GaPON2 [P2_1], temperature: 300, bands: hse06, carriers: electrons, doping: 19 by r2SCAN's bands fitted to HSE06's (with spin-orbit coupling) => electronic band gap used (HSE06 hybrid functional, spin-orbit effects included) 5.65 eV
CdZnSeS [R3m] by r2SCAN's bands fitted to HSE06's (with spin-orbit coupling) => electronic band gap used (HSE06 hybrid functional, spin-orbit effects included) 1.50 eV
Cd2AuGaTe4 [I-4], temperature: 600, bands: hse06, carriers: holes, doping: 19 by r2SCAN's bands fitted to HSE06's (with spin-orbit coupling) => electronic band gap used (HSE06 hybrid functional, spin-orbit effects included) 0.60 eV
CdZnSb4 [P2_12_12_1], temperature: 600, bands: hse06, carriers: electrons, doping: 19 by r2SCAN's bands fitted to HSE06's (with spin-orbit coupling) => electronic band gap used (HSE06 hybrid functional, spin-orbit effects included) 1.10 eV